DFT results

Formula	Space group	Theory	Result	experiment
monoclinic CaCuGe2O6	C2/c	r2SCAN meta-GGA	effective mass of electrons 6.20 m₀	-
trigonal Br8Co2CuRb	P-3	r2SCAN+U+rVV10	net magnetization 0.33 Bohr magnetons per atom	-
Nb3VMo	C2/m	r2SCAN meta-GGA	Bader partial charge averaged over Nb sites 0.18 e; Bader partial charge averaged over V sites 0.27 e; Bader partial charge averaged over Mo sites -0.80 e	-
trigonal Eu2O2S	P-3m1	r2SCAN meta-GGA	relative change in magnetic moment per unit volumetric strain, (dM/M)/(dV/V) 0.18; bulk modulus B 103 GPa	-
La2Ni4Sb3As	P-4m2	r2SCAN meta-GGA	Bader volume averaged over La sites 21.7 Å³; Bader volume averaged over Ni sites 14.8 Å³; Bader volume averaged over Sb sites 24.0 Å³; Bader volume averaged over As sites 20.4 Å³	-
Ra4NpN5	I4	r2SCAN meta-GGA	formation energy -0.75 eV per atom	-
orthorhombic Ag7Mg2SbSn2	Cmmm	r2SCAN meta-GGA	Bader volume averaged over Mg sites 6.7 Å³; Bader volume averaged over Ag sites 21.4 Å³; Bader volume averaged over Sn sites 28.1 Å³; Bader volume averaged over Sb sites 23.5 Å³	-
Zr5ZnSb2	I4/mcm	r2SCAN meta-GGA	interband part of Im ε(ω) at a photon energy of 3 eV 10; interband part of Im ε(ω) at a photon energy of 5 eV 8.8	-
monoclinic BInPt4	C2/c	r2SCAN meta-GGA	interband part of Im ε(ω) at a photon energy of 3 eV 10; interband part of Im ε(ω) at a photon energy of 5 eV 9.0	-
triclinic CCl18NaW6	P1	r2SCAN+U+rVV10	ratio of bulk to shear moduli (K/G) 1.55; longitudinal acoustic velocity 2.62 km/s; transverse sound velocity 1.54 km/s; average speed of sound 1.71 km/s; Debye temperature 176 K; amorphous limit of the lattice thermal conductivity 0.38 W m⁻¹ K⁻¹	-
monoclinic Ag2AlCaF8	P2/m	r2SCAN meta-GGA	calculated band gap 0.45 eV	-
triclinic Ag4InZn2	P1	r2SCAN meta-GGA	mean atomic volume 17.1 A^3/atom	-
monoclinic Ac3Li2Tl4	C2/m	r2SCAN meta-GGA	net magnetization 0.08 Bohr magnetons per atom	-
orthorhombic rubidium vanadyl phosphate	P2_12_12_1	r2SCAN+U	C11 72.6 GPa; C12 18.9 GPa; C13 21.3 GPa; C22 50.6 GPa; C23 39.2 GPa; C33 60.2 GPa	-
triclinic B2FeGeO6	P-1	r2SCAN+U	m*_DOS (electrons) 7.7 m₀; effective density of states in the conduction band at 300 K 5.3e+20 per cm³; gap to the next-higher conduction band in the same spin channel 0.15 eV; effective hole mass 30 m₀; valence-band density-of-states effective mass 17 m₀; effective density of states in the valence band at 300 K 1.8e+21 per cm³	-
hexagonal InPdU	P-62m	r2SCAN meta-GGA	plasma frequency ωp 1.46 eV; root-mean-square Fermi velocity 1.72 ×10⁵ m/s; λ × ρ0 45.9 ×10⁻¹⁶ Ω m²; smallest intraband plasma frequency 1.42 eV; maximum plasma frequency 1.53 eV; resistivity × MFP along the best axis 45.5 ×10⁻¹⁶ Ω m²	-
tetragonal GaMgRu	I4mm	r2SCAN meta-GGA	interband part of Im ε(ω) at a photon energy of 3 eV 10; interband part of Im ε(ω) at a photon energy of 5 eV 9.4	-
monoclinic K2N2Se	C2/c	r2SCAN+rVV10	electric field gradient Vzz at K -1.07 ×10²¹ V/m²; asymmetry parameter of the electric field gradient at K 0.26; absolute value of the nuclear quadrupole coupling constant of potassium 1.57 MHz; highest pure quadrupole resonance frequency of potassium 0.792 MHz; electric field gradient Vzz at N -10.4 ×10²¹ V/m²; asymmetry parameter of the electric field gradient at N 0.00	-
rhombohedral O3Rb3SV	R3c	r2SCAN+rVV10	energy separation between the two highest valence bands 0.00 eV	-
hexagonal AgNdSn	P6_3mc	r2SCAN meta-GGA	Re εr at 633 nm wavelength 2.3; absorptive part ε2 of the complex permittivity for 633 nm light 28	-
triclinic CoIrO6Sr2	P-1	r2SCAN+U	C44 41.0 GPa; C55 47.5 GPa; C66 59.1 GPa; C14 10.3 GPa; C15 9.7 GPa; C16 -18.7 GPa	-
KSrBO3	P63/mmc	r2SCAN meta-GGA	per-atom electron population of the occupied K(3p) states 6.0; centroid of the occupied K 3p PDOS (E_VBM = 0) -12.66 eV; per-atom electron population of the occupied B(2p) states 1.1; centroid of the occupied B 2p PDOS (E_VBM = 0) -4.08 eV; per-atom electron population of the occupied O(2p) states 5.1; centroid of the occupied O 2p PDOS (E_VBM = 0) -2.47 eV	-
monoclinic I4SnYb	P2/m	r2SCAN+rVV10	effective mass of electrons 0.60 m₀	-
orthorhombic Co2InY2	Cmmm	r2SCAN meta-GGA	bulk modulus B0 76 GPa	-
monoclinic C12H8FeN4S2	C2/c	HSE06 hybrid DFT	calculated Eg^dir 2.45 eV; bandgap calculated with spin–orbit coupling (SOC) 2.45 eV	-
double perovskite La2NiO6Ru	-	r2SCAN+U	C44 77.5 GPa; C55 54.4 GPa; C66 50.7 GPa; C15 3.4 GPa; C25 -7.3 GPa; C35 -2.5 GPa	-
SrIrAl	P4/nmm	r2SCAN meta-GGA	shear modulus G 27.9 GPa; Young's modulus E 71.8 GPa; Poisson ratio 0.29; mass per unit volume 7.51 g cm⁻³; bulk modulus B 51.9 GPa; universal anisotropic index 1.2	-
Cs2Sm2ZrS6	C2/m	r2SCAN+rVV10	m*_DOS (electrons) 0.86 m₀; effective density of states in the conduction band at 300 K 2e+19 per cm³; energy difference between the first and second conduction bands 0.37 eV; effective hole mass 0.94 m₀; valence-band density-of-states effective mass 2.1 m₀; effective density of states in the valence band at 300 K 7.8e+19 per cm³	-
tetragonal Er2FeGa8	P4/mmm	r2SCAN meta-GGA	shear modulus G 52.6 GPa; Young's modulus E 130 GPa; Poisson ratio 0.23; mass per unit volume 8.13 g cm⁻³; bulk modulus B 81.3 GPa; universal anisotropic index 0.07	-
Cs2Hg6S7	P42nm	r2SCAN+rVV10	E_above_hull 5 meV per atom; E_coh 2.38 eV per atom; mass per unit volume 6.87 g cm⁻³; ΔEf with SOC -0.552 eV per atom	density = 6.94 g/cm³ (tetragonal, calculated from X-ray cell)
trigonal AgIn3Y2	P3m1	r2SCAN meta-GGA	formation energy -0.57 eV per atom	-
monoclinic NiSe3SnTi	P2_1/m	r2SCAN+rVV10	formation energy -0.74 eV per atom	-